gas-phase dissociative ionization e⁻ + Ir(Me-amd)(C2H4) → Ir(C2H4) + Me-amd⁺ (rearranged) + 2 e⁻, Me-amd: N,N'-dimethylacetamidinato by PBE0-D3(BJ)//ωB97X-D3(BJ) (remark: not checked against measurements) => thermochemical onset at 0 K 11.79 eV
the gas-phase dissociative ionization e⁻ + AlMe2(AsH3) → AlMe(AsH3)⁺ + CH3 + 2 e⁻ by PBE0-D3(BJ)//ωB97X-D3(BJ) (remark: not checked against measurements) => thermochemical onset at 0 K 8.80 eV
gas-phase dissociative electron attachment e⁻ + HfCl3(SMe) → HfCl2(SMe)⁻ + Cl by r2SCAN-D4//ωB97X-D3(BJ) (remark: not checked against measurements; a ground state's spin is unsure) => thermochemical onset at 0 K 4.44 eV
the gas-phase dissociative ionization e⁻ + GaMe(OH2) → Ga(OH2) + CH3⁺ + 2 e⁻ by r2SCAN-D4//ωB97X-D3(BJ) (remark: not checked against measurements) => thermochemical onset at 0 K 12.65 eV
electron-impact ion-pair formation from gas-phase CoOBr2 giving rearranged CoOBr⁺ and Br⁻ by PBE0-D3(BJ)//ωB97X-D3(BJ) (remark: not checked against measurements) => thermochemical onset at 0 K 8.20 eV
neutral THF loss from gaseous SnH2(thf) upon electron attachment to give SnH2⁻, thf: tetrahydrofuran by ωB97M-V//ωB97X-D3(BJ) (remark: not checked against measurements) => thermochemical onset at 0 K -0.42 eV
reaction FeF(CO)(g) + e⁻ → Fe(CO)(g) + F⁻(g) by B2GP-PLYP-D3(BJ)//ωB97X-D3(BJ) (remark: not checked against measurements; spin-contaminated; a ground state's spin is unsure) => thermochemical onset at 0 K 2.40 eV
gas-phase ion-pair formation e⁻ + In(C5Me5)Me → In(C5Me5)⁺ + CH3⁻ + e⁻ by B2GP-PLYP-D3(BJ)//ωB97X-D3(BJ) (remark: not checked against measurements) => thermochemical onset at 0 K 7.12 eV
electron-impact cracking of Ru(CO)4(NH3) gas to Ru(CO)3(NH3)⁺ + CO + 2e⁻ by B2GP-PLYP-D3(BJ)//ωB97X-D3(BJ) (remark: not checked against measurements) => thermochemical onset at 0 K 8.32 eV
dissociative electron attachment to gas-phase TiOI2 yielding TiOI⁻ + I by CCSD(T)//ωB97X-D3(BJ) (remark: not checked against measurements; some of this molecule's thresholds have a large triples correction) => thermochemical onset at 0 K 1.54 eV
gas-phase reaction e + GaOCl → GaO + Cl⁺ + 2e by r2SCAN-D4//ωB97X-D3(BJ) (remark: not checked against measurements) => thermochemical onset at 0 K 16.72 eV
gas-phase electron–CClBr2I collision process yielding the CBr2I⁺ fragment ion, a neutral Cl atom and 2 free electrons by ωB97M-V//ωB97X-D3(BJ) => thermochemical onset at 0 K 10.60 eV
gas-phase dissociative electron attachment e⁻ + AlCl(NMe2) → AlCl⁻ + NMe2 by B2GP-PLYP-D3(BJ)//ωB97X-D3(BJ) (remark: not checked against measurements) => thermochemical onset at 0 K 1.87 eV
dissociative electron attachment to gas-phase SiF3Cl yielding SiF2Cl⁻ + F by CCSD(T)//ωB97X-D3(BJ) (remark: not checked against measurements) => thermochemical onset at 0 K 4.34 eV
electron-impact fragmentation of GeF2(OH)2 gas into the cation GeF(OH)2⁺ and the atomic anion F⁻ by PBE0-D3(BJ)//ωB97X-D3(BJ) (remark: not checked against measurements) => thermochemical onset at 0 K 10.45 eV
gas-phase dissociative ionization e⁻ + ZrCl3(Me-amd) → ZrCl2(Me-amd)⁺ + Cl + 2 e⁻, Me-amd: N,N'-dimethylacetamidinato by B2GP-PLYP-D3(BJ)//ωB97X-D3(BJ) (remark: not checked against measurements) => thermochemical onset at 0 K 10.60 eV
dissociative electron attachment to gas-phase SiCl2(OH) forming OH⁻ and SiCl2 by CCSD(T)//ωB97X-D3(BJ) (remark: not checked against measurements) => thermochemical onset at 0 K 1.77 eV
gas-phase dissociative electron attachment e⁻ + MoPhF5 → MoF5 + Ph⁻ by r2SCAN-D4//ωB97X-D3(BJ) (remark: not checked against measurements) => thermochemical onset at 0 K 0.80 eV
the gas-phase dissociative ionization e⁻ + MoCp(OH) → Mo(OH)⁺ + Cp + 2 e⁻ by r2SCAN-D4//ωB97X-D3(BJ) (remark: not checked against measurements) => thermochemical onset at 0 K 11.54 eV
gas-phase electron–SiCl(OH)3 collision process yielding the Si(OH)3⁺ fragment ion, a neutral Cl atom and 2 free electrons by CCSD(T)//ωB97X-D3(BJ) (remark: not checked against measurements) => thermochemical onset at 0 K 11.79 eV
H⁺ + CN⁻ ion-pair channel of gas-phase HNC under electron impact, parent molecule: hydrogen isocyanide by CCSD(T)//ωB97X-D3(BJ) (remark: not checked against measurements) => thermochemical onset at 0 K 14.50 eV
gas-phase ion-pair formation e⁻ + HfCp(OH) → HfCp⁺ + OH⁻ + e⁻ by PBE0-D3(BJ)//ωB97X-D3(BJ) (remark: not checked against measurements; a ground state's spin is unsure) => thermochemical onset at 0 K 9.94 eV
gas-phase reaction e + NiHI → NiH + I⁺ + 2e by PBE0-D3(BJ)//ωB97X-D3(BJ) (remark: not checked against measurements; includes a large, rough spin-orbit shift) => thermochemical onset at 0 K 12.70 eV
the gas-phase dissociative electron attachment e⁻ + NiF(dmamp) → Ni(dmamp) + F⁻, dmamp: 1-dimethylamino-2-methyl-2-propoxo by ωB97M-V//ωB97X-D3(BJ) (remark: not checked against measurements) => thermochemical onset at 0 K 1.95 eV